1. SiO2 on Si(001), O atom (bonded to 2 Si at 1.62 to 1.63 Å with an angle of 129°; 4.1 Å from the defect's centre; 2.1 Å into the amorphous SiO2 from the interface) at an O dangling bond (backed by one Si) with added CH3 (charge 0; 4.8 Å into the amorphous SiO2 from the interface) in a stack: r²SCAN ΔSCF on HSE06 geometries (remark: atoms' shifts narrowly missed their lab check; one small model of the interface) core-level O 1s binding-energy shift (relative to the same atom without the defect) -0.33 eV
2. monoclinic HfO2 (P21/c), Cd on Hf's site, charge 0, atom: O with 1 O at 1.49 Å and 2 Hf at 2.11 to 2.28 Å, 3.0 Å from the defect: HSE06 ΔSCF on r²SCAN geometries (remark: such values missed their lab check) core-level O 1s binding-energy shift (relative to the same site in the perfect crystal) 2.98 eV, core-level O 1s binding-energy shift (relative to the mean over O's sites in the perfect crystal) 2.72 eV
3. film of HfO2 on SiO2-covered Si(110), O atom (bonded to 3 Hf at 1.99 to 2.05 Å; 2.8 Å from the defect's centre; 1.5 Å into the amorphous HfO2 from the SiO2/HfO2 interface nearest the channel's upper face) at an O vacancy (charge 0; 0.9 Å into the amorphous HfO2 from the SiO2/HfO2 interface nearest the channel's upper face) in a stack: r²SCAN ΔSCF on HSE06 geometries (remark: atoms' shifts narrowly missed their lab check; one small model of the interface) core-level O 1s binding-energy shift (relative to the same atom without the defect) -0.08 eV
4. amorphous Al2O3 on an amorphous SiO2 substrate, O atom (bonded to 2 Si at 1.60 to 1.61 Å with an angle of 150°; 2.4 Å from the defect's centre; 6.4 Å into the amorphous SiO2 from the other interface) at an O vacancy (charge 0; 5.9 Å into the amorphous SiO2 from the interface) in a stack: r²SCAN ΔSCF on HSE06 geometries (remark: atoms' shifts narrowly missed their lab check; one small model of the interface; includes this model's interface dipole) core-level O 1s binding-energy shift (relative to the mean line inside the amorphous Al2O3 without the defect) 0.41 eV
5. hydroxylated hexagonal La2O3(0001) (10.0 OH/nm²), surface O atom (bonded to H and 3 La; 0.2 Å below the adsorbate-free surface's top heavy atom) beside reacted SiHCl3 (split into Cl2HSi (on O) and Cl (on La)), surface coverage 0.83 nm⁻²: r²SCAN ΔSCF on r²SCAN+rVV10 geometries (remark: its lab check passed, but had no case like this; one of several forms of this termination; the surface is metastable, as it has a lower form; the substrate's O line converged slowly; other products may be lower; a little less sure, as it converged slowly) core-level O 1s binding-energy shift (relative to the substrate's own line) 1.97 eV, final-state (screening) part of the O 1s shift (relative to the substrate's own line) 1.35 eV
6. amorphous SiO2 on β-Ga2O3(-201), O atom (bonded to 3 Ga at 1.89 to 1.93 Å; 3.0 Å from the defect's centre; 1.4 Å into the β-Ga2O3 from the interface) at interstitial H (charge -1; 1.1 Å into the β-Ga2O3 from the interface) in a stack: HSE06 ΔSCF (remark: atoms' shifts narrowly missed their lab check; one small model of the interface; includes a wider rearrangement of the stack; a lower structure may be missing) core-level O 1s binding-energy shift (relative to the mean line inside the β-Ga2O3 without the defect) -1.24 eV
7. non-crystalline In2O3, O atom (of a hydroxyl; neighbours In at 2.15 Å (which has 5 O), In at 2.17 Å (5 O); H at 0.974 Å; 0.97 Å from the defect) at interstitial H (charge -1; as a hydroxyl; nearest metals In at 2.6 Å, In at 2.7 Å, In at 2.9 Å, In at 3.2 Å and In at 3.2 Å): r²SCAN ΔSCF (remark: a learned potential made the glass; metals trap two of the electrons, and in HSE06 such forms are almost never as stable as charge +1; includes a lasting rearrangement of the glass; without the cell's charged background, about 0.2 eV higher per unit of positive charge) core-level O 1s binding-energy shift (relative to its element's mean in the defect-free film) 1.09 eV
8. amorphous indium gallium zinc oxide with an atomic ratio of In:Ga:Zn = 3:2:1, O atom (neighbours In at 2.09 Å (which has 6 O), In at 2.20 Å (6 O), In at 2.23 Å (6 O), In at 2.53 Å (5 O); 2.5 Å from the defect) at an O vacancy holding two H (charge 0; as two H on metals; the missing O was bonded to 2 In and 1 Ga; nearest metals Ga at 2.0 Å, In at 2.0 Å, In at 2.2 Å, Ga at 3.2 Å and Ga at 3.4 Å): r²SCAN ΔSCF (remark: not checked against measurements; a learned potential made the glass) core-level O 1s binding-energy shift (relative to its element's mean in the defect-free film) -0.72 eV
9. monoclinic zirconium(IV) oxide, Si–Ta complex (Si_{Zr}–Ta_{Zr}), charge -1, atom: O with 1 Ta at 2.05 Å and 2 Zr at 2.13 to 2.20 Å, 2.0 Å from the defect: r²SCAN ΔSCF (remark: such values missed their lab check) core-level O 1s binding-energy shift (relative to the same site in the perfect crystal) -0.66 eV, core-level O 1s binding-energy shift (relative to the mean over O's sites in the perfect crystal) -0.43 eV, initial-state part of the O 1s shift (relative to the same site in the perfect crystal) -0.42 eV, final-state (screening) part of the O 1s shift (relative to the same site in the perfect crystal) -0.24 eV
10. amorphous HfO2 on an amorphous InGaZnO4 substrate, O atom (bonded to 1 H at 0.97 Å, 2 Zn at 1.96 to 2.05 Å and 1 Ga at 2.09 Å; bonded to the added H; 1.1 Å into the amorphous InGaZnO4 from the interface) at interstitial H (charge +1; 1.0 Å into the amorphous InGaZnO4 from the interface) in a stack: HSE06 ΔSCF (remark: atoms' shifts narrowly missed their lab check; one small model of the interface) core-level O 1s binding-energy shift (relative to the same atom without the defect) 2.65 eV
11. β-Si3N4(0001) with 6.0 NH2 and 6.0 NH per nm², O atom (in C4FeO4; bonded to C; one of 4 alike) of the adsorbed product of the step Fe(CO)5 → Fe(CO)4* + CO, coverage 0.67 per nm²: r²SCAN ΔSCF on r²SCAN+rVV10 geometries (remark: not checked against measurements; the product may have lower forms; less sure, as electrons probably drifted into a level that the hole pulls down) core-level O 1s binding-energy shift (relative to O bonded to C in gaseous Fe(CO)5, a mean over 5 such atoms) -3.00 eV, final-state (screening) part of the O 1s shift (relative to O bonded to C in gaseous Fe(CO)5, a mean over 5 such atoms) -1.18 eV
12. α-cristobalite SiO2(101) with 4.9 single silanols per nm², O atom (bonded to C and Nb; one of 5 alike) of intact adsorbed Nb(OEt)5, coverage 0.61 per nm²: HSE06 ΔSCF on r²SCAN+rVV10 geometries (remark: not checked against measurements) core-level O 1s binding-energy shift (relative to O bonded to C and Nb in gaseous Nb(OEt)5) -0.22 eV